| crystal | case | theory | remark | result |
|---|---|---|---|---|
| α-cristobalite SiO2 (101) with silanol number αOH = 4.9 nm⁻² (single silanols) | C atom (in a molecule with no bond to the surface; bonded to 2 O and C) of intact adsorbed CF3COOH, adsorbed at an areal density of 0.61/nm² | r²SCAN ΔSCF on r²SCAN+rVV10 geometries | not checked against measurements; less sure, as electrons probably drifted into a level that the hole pulls down | ΔEB(C 1s) relative to C coordinated by 2 O and one C in CF3COOH gas -0.55 eV; final-state contribution to the C 1s core-level shift relative to C bonded to 2 O and C in gas-phase CF3COOH -1.03 eV |
| SiO2/4H-SiC stack with (0001) and (000-1) interfaces (model 4) | C atom (bonded to 1 C at 1.57 Å and 3 Si at 1.92 to 1.95 Å; 1.6 Å from the defect's centre; 1.3 Å into the 4H-SiC from the interface at the Si face (0001) of 4H-SiC) at a C dangling bond (backed by three C, a C on a Si site of the top layer) (charge 0; spin moment 1 μB; 1.1 Å into the 4H-SiC from the interface at the Si face (0001) of 4H-SiC) in a stack | r²SCAN ΔSCF on HSE06 geometries | atoms' shifts narrowly missed their lab check; one small model of the interface; the mean of any spin-split line | C 1s binding energy minus its average over interior sites of the 4H-SiC without the defect 0.86 eV |
| pristine (-111) facet of m-HfO2 | C atom (bonded to 3 H and O) of intact adsorbed MeOH, adsorbed at an areal density of 0.76/nm² | PBEsol ΔSCF on r²SCAN+rVV10 geometries | not checked against measurements | C 1s ΔBE vs. C bonded to 3 H and O in MeOH gas -0.75 eV |
| bare Si(100) slab with p(2×2) dimer buckling | C atom (in C6H7; bonded to 3 H and C) of reacted Pt(MeCp)Me3 (split into C8H13Pt (on Si) and CH3 (on Si)), adsorbed at an areal density of 0.85/nm² | r²SCAN ΔSCF on r²SCAN+rVV10 geometries | not checked against measurements; other products may be lower | core-level C 1s binding-energy shift (relative to C bonded to 3 H and C in gaseous Pt(MeCp)Me3) -0.70 eV; initial-state part of the C 1s shift (relative to C bonded to 3 H and C in gaseous Pt(MeCp)Me3) 1.08 eV; final-state (screening) part of the C 1s shift (relative to C bonded to 3 H and C in gaseous Pt(MeCp)Me3) -1.78 eV |
| bare (110)-oriented molybdenum surface | C atom (in C12H11Mo; bonded to 2 C and Mo, and to 2 Mo of the surface) of reacted Mo(C6H6)2 (split into C12H11Mo (on Mo) and H (on Mo)), adsorbed at an areal density of 0.89/nm² | RPBE ΔSCF on r²SCAN+rVV10 geometries | not checked against measurements; other products may be lower | core-level C 1s binding-energy shift (relative to C bonded to H, 2 C and Mo in gaseous Mo(C6H6)2, after adding the adsorbate-free surface's work function) -1.23 eV |
| bare RuAl (110) substrate | C atom (bonded to 3 C and Ru; one of 3 alike) of intact adsorbed (2,4-dimethylpentadienyl)(ethylcyclopentadienyl)ruthenium, adsorbed at an areal density of 1.00/nm² | r²SCAN ΔSCF on r²SCAN+rVV10 geometries | not checked against measurements; partly dissociated, with a bond stretched by over 18% | core-level C 1s binding-energy shift (relative to C bonded to 3 C and Ru in gaseous Ru(EtCp)(dmpd), 1.43, 1.43, 1.50 and 2.15 Å from its heavy neighbours, after adding the adsorbate-free surface's work function) -1.11 eV; initial-state part of the C 1s shift (relative to C bonded to 3 C and Ru in gaseous Ru(EtCp)(dmpd), 1.43, 1.43, 1.50 and 2.15 Å from its heavy neighbours, after adding the adsorbate-free surface's work function) 1.21 eV; final-state (screening) part of the C 1s shift (relative to C bonded to 3 C and Ru in gaseous Ru(EtCp)(dmpd), 1.43, 1.43, 1.50 and 2.15 Å from its heavy neighbours, after adding the adsorbate-free surface's work function) -2.32 eV |
| O-precovered Ru(0001) (0.25 ML, hcp sites, 2×2) | C atom (bonded to 3 H and B; C-B 1.64 Å) of intact adsorbed BMe3, adsorbed at an areal density of 0.99/nm² | r²SCAN ΔSCF on r²SCAN+rVV10 geometries | not checked against measurements | core-level C 1s binding-energy shift (relative to C bonded to 3 H and B in gaseous BMe3, after adding the adsorbate-free surface's work function) -2.00 eV; initial-state part of the C 1s shift (relative to C bonded to 3 H and B in gaseous BMe3, after adding the adsorbate-free surface's work function) 0.85 eV; final-state (screening) part of the C 1s shift (relative to C bonded to 3 H and B in gaseous BMe3, after adding the adsorbate-free surface's work function) -2.85 eV |
| a-Al2O3 with OH coverage of 7.2 nm⁻² | C atom (in C2H2; bonded to H and C, and to O of the surface) of reacted C2H2 (turned into C2H3O (with OH from the slab, on Al)), adsorbed at an areal density of 0.90/nm² | HSE06 ΔSCF on r²SCAN+rVV10 geometries | not checked against measurements; one small patch, and a learned potential made the glass; the surface is metastable, as it has a lower form; other products may be lower | C 1s XPS chemical shift vs. C bonded to both H and C in the free C2H2 molecule -0.36 eV |
| pristine (-111) facet of m-ZrO2 | C atom (bonded to 3 C and Ru; one of 2 alike) of intact adsorbed Ru(EtCp)2, adsorbed at an areal density of 0.75/nm² | HSE06 ΔSCF on r²SCAN+rVV10 geometries | not checked against measurements | core-level C 1s binding-energy shift (relative to C bonded to 3 C and Ru in gaseous Ru(EtCp)2) 0.15 eV |